Formula; System; Functional; Remark; n-type SBH (polarization away from the interface) [eV]; Electron injection barrier at the electrode to which the polarization points [eV]; EF − EV at the interface that the polarisation points away from [eV]; Hole Schottky barrier height with polarization pointing toward the interface [eV]
wurtzite Al0.67Sc0.33N(0001) film sandwiched between two Mo(110) electrodes under short-circuit boundary conditions; 8 cation planes thick, ordered alloy with zigzag chains of the rarer cation, bcc Mo strained to fit the film, abrupt single-domain model, with Al in place of the metal of the electrode's first plane at its top interface, polarized away from the top interface; HSE06 band edges on the r²SCAN+rVV10 line-up; "this method missed its lab check; an electrode reconstructed"; 1.07; 1.81; 3.25; 2.51